barium palladium zinc arsenide (BaPdZnAs2) [C2/m, No. 12]; PBE; DOS within ~0.2 eV of E_F 0.461 states/eV per atom
CuSnF6 [R-3]; WC (remark: doubtful: a missing or small moment may come from starting with too little spin, or none); DOS within ~0.2 eV of E_F 0.879 states/eV per atom; maximum local spin moment 0.000 μB